Calculated properties

Crystal & Symmetry & Case & Theory & Remark & Result & measured \\
\hline
rhombohedral BiGdO3 & R-3, no. 148 & - & HSE06, on the structure from r2SCAN & - & electronic contribution to the relative permittivity at the HSE06 level 4.71 & - \\
orthorhombic La3NSi & Pnma, no. 62 & - & r²SCAN & - & atomic volume 25.3 Å³/atom & - \\
9R-BaO3Si & - & - & r²SCAN & - & r2SCAN phonon thermal conductivity in the a direction at room temperature from Boltzmann transport theory 3.32 W/(m K); lattice contribution to the thermal conductivity along b at room temperature (Boltzmann transport, r2SCAN meta-GGA) 3.32 W/(m K); phonon thermal conductivity along the c axis at room temperature from r2SCAN Boltzmann transport calculations 5.87 W/(m K); thermal-conductivity-weighted median phonon mean free path at room temperature from r2SCAN BTE calculations 26.3 nm; directionally averaged lattice thermal conductivity κ_l at room temperature for a monoisotopic composition (Peierls–Boltzmann equation, r2SCAN) 4.18 W/(m K); r2SCAN BTE 4ph share of heat-carrying phonon scattering at room temperature 5.9 % & - \\
SrIn3Ga & I4mm & - & r²SCAN & - & atomic volume 26.9 Å³/atom & - \\
orthorhombic CuLuO3 & Pnma, no. 62 & - & phonons at Γ and the response to a field (r2SCAN+U) & - & relative permittivity ε_r (static, AMSET input) 16.5; effective polar optical phonon energy ħω_po 44 meV & - \\
orthorhombic Br3FeTl & Pnma, no. 62 & - & r2SCAN+rVV10 & - & largest local moment 3.51 Bohr magnetons; magnetisation μ_0M 0.00 T; energy advantage of parallel spin alignment over the best alternative arrangement -4 meV per magnetic atom & - \\
rhombohedral Au2Ir3 & R-3m, no. 166 & - & r²SCAN & - & calculated VBM–CBM gap 0.00 eV & - \\
Nb3Au & Pm-3n & (111) surface & r²SCAN & - & workfunction 3.95 eV & - \\
orthorhombic La4O4S2Te & Amm2, no. 38 & - & r²SCAN & - & atomic volume 21.4 Å³/atom & - \\
B2 ScRh & Pm-3m & - & HSE06, intrinsic part, bands filled at 300 K & - & spin-Hall conductivity (SHC) at the HSE06 level -140 ħ/e S/cm; unconventional spin Hall conductivity (HSE06, spin polarisation along the spin flow) 0 ħ/e S/cm & - \\
O4SiZn2-II & - & - & r2SCANh & - & static k value 8.6 & O4SiZn2 (willemite, R-3): static permittivity = 6.5 (ceramic, at microwave frequency) \\
Ge4SiSe6 & Cc & - & r2SCAN+rVV10 & - & atomic volume 26.4 Å³/atom & - \\
triclinic Ga2O11Si4 & P1, no. 1 & - & r2SCAN+rVV10 & - & ρ_calc 3.19 g/cm3; E_hull (compound itself excluded from the hull) 73 meV/atom; cohesive energy (E_coh) 6.05 eV atom⁻¹ & - \\
tetragonal B4Ca3N3Ni4 & I4/mmm, no. 139 & - & r2SCAN, for the best-conducting or the mean polarisation & above a zero of ε1 at 1.12 eV that is too damped to count & lowest plasmon energy for the most conductive or the average polarisation 13.26 eV & - \\
tetragonal CdHgMg2S4(102) slab & I-42m, no. 121 & - & r2SCAN+rVV10 & - & E_surf 0.62 J m⁻² & - \\
hexagonal AuGaO2 & P63/mmc, no. 194 & - & r²SCAN & - & ρ_calc 10.31 g/cm3; E_hull (compound itself excluded from the hull) 3 meV/atom; cohesive energy (E_coh) 4.32 eV atom⁻¹ & - \\
CoCuAl3 & P3m1 & wavelength: 633, thickness: 10 & r²SCAN & - & smallest principal plasma frequency ħω_p 3.82 eV; principal plasma energy ratio ħω_p,mid/ħω_p,max 1; R(633 nm) 37 %; Q_LSP (−ε′/ε″) at 633 nm 0.00; lightness index L* 69; a* 1 & - \\
triclinic Cu5Li2O14Si4 & P-1, no. 2 & - & r2SCAN+U & - & Λ_50 (r2SCAN+U phonon BTE, 300 K) 41.0 nm; four-phonon contribution to the total scattering rate of heat-carrying phonons at room temperature (BTE, r2SCAN+U) 9.6 % & - \\
TiSe2 & P-6m2 & - & r2SCAN+rVV10, with independent particles & - & thin-film extinction coefficient (k) at λ = 365 nm 1.76; n_film(365 nm) 3.97 & - \\
rhombohedral C2Hf4NZn & R-3m, no. 166 & - & the Boltzmann equation for a metal (r2SCAN, scaled by Ziman's formula, with PBEsol's spin-orbit correction) & - & Ziman resistivity ρ_e-ph at T = 77 K (r²SCAN plus SOC correction, if any) 4.00 micro-ohm cm & - \\
CaMgS2 & R-3m & - & Kwant, on bands from HSE06 with spin-orbit coupling & or less, for an indirect gap, without phonons & forward-bias peak tunneling current -6 log₁₀ of A/cm²; tunnelling current at a reverse bias of 0.3 V -6 log₁₀ of A/cm² & - \\
tetragonal BaO6SrZr2 & I4mm, no. 107 & - & HSE06, of the electrons alone, at long wavelengths & - & double refraction 0.001; optical refractive index 2.027 & - \\
monoclinic Ga2O7Si2 & C2/c, no. 15 & - & r²SCAN & - & G 72 GPa; elastic modulus (E) 182 GPa & - \\
rhombohedral CuSb3 & R-3m, no. 166 & - & r2SCAN+rVV10 & - & ρ_calc 7.50 g/cm3; E_hull (compound itself excluded from the hull) 123 meV/atom; cohesive energy (E_coh) 3.01 eV atom⁻¹; D(E_F) 0.46 per eV per atom & - \\
monoclinic CoCu2O5Si & C2/m, no. 12 & - & Boltzmann equation in r2SCAN+U & without scattering by spins & κ_L,max/κ_L,min at room temperature from the r²SCAN+U phonon BTE 2.86; smallest principal value of the lattice thermal conductivity tensor at room temperature from the Boltzmann transport equation with r²SCAN+U 2.54 W/(m K); r2SCAN+U direction-averaged lattice thermal conductivity κ_L at room temperature 4.70 W/(m K) & - \\
NbV2S & Cmcm & - & r²SCAN & - & heat of formation -0.63 eV atom⁻¹ & - \\
angelellite (As2Fe4O11) & P-1, no. 2 & - & r2SCAN+U & - & net magnetic moment μ 0.00 μ_B/atom & - \\
orthorhombic Ho6Se4Zn & Cmcm, no. 63 & - & Meep, on r2SCAN & - & extinction ratio of the wire grid at 365 nm 12.7 dB; wire-grid transmittance T at λ = 365 nm 64 % & - \\
tetragonal CdCs2SnTe4 & I-42m, no. 121 & temperature: 300 & HSE06 & - & HSE06 lattice thermal conductivity κ_lat in the c direction at room temperature from the phonon Boltzmann equation 1.09 W/(m K) & - \\
tetragonal SbYZr & I4/mmm, no. 139 & - & r²SCAN & - & ρ_calc 6.58 g/cm3; E_hull (compound itself excluded from the hull) 15 meV/atom; cohesive energy (E_coh) 5.05 eV atom⁻¹; D(E_F) 0.94 per eV per atom & - \\
ZB AsIn & - & - & HSE06 with spin-orbit coupling where it matters, at 300 K & - & m*_DOS,e (HSE06) 0.02 m0 & - \\
CdTl2GePo4 & I-42m & - & r2SCAN+rVV10 & - & ρ_calc 8.92 g/cm3; E_hull (compound itself excluded from the hull) -6 meV/atom; cohesive energy (E_coh) 2.68 eV atom⁻¹ & - \\